- hydroxylated monoclinic HfO2(-111) surface (2.3 terminal OH/nm², 2.3 bridging OH/nm²), surface Hf atom (bonded to 6 O, and to O of the adsorbate; 1.9 Å below the adsorbate-free surface's top heavy atom; one of 2 alike) beside the adsorbed product of the step Mo(CO)6 → Mo(CO)5* + CO, at a coverage of 0.76/nm²: r²SCAN+rVV10 (remark: the product may have lower forms) shortest bond length Hf-O 2.01 Å, longest bond length Hf-O 2.23 Å, bond length Hf-O (to the adsorbate) 2.49 Å